DFT results

SiH4 adsorbed on Mo(110) precovered with 8.0 O per nm², 1.12 nm² cell; rev-vdW-DF2 (remark: the layer rearranges into a higher form than its reference, and a lower one may exist; an adsorbed state may be short-lived; it may split as it lands); smallest bond length between Si of the adsorbate and Mo of the surface: 2.53 Å; smallest bond length between H of the adsorbate and Mo of the surface: 1.82 Å; longest Si-H bond length in the adsorbate: 1.75 Å
SiF3* on the Si-terminated hexagonal MoSi2(10-11) surface; rev-vdW-DF2; smallest bond length between Si of the adsorbate and Mo of the surface: 2.56 Å; longest F-Si bond length in the adsorbate: 1.64 Å